First-principles data

- Na-Pd-Au-Pb compound Na4Pd3AuPb4 (C222): PBE (remark: doubtful: it includes the strain energy of another functional's geometry) mixing energy relative to NaAuPb and NaPdPb in the Fmmm structure -3.693 meV per atom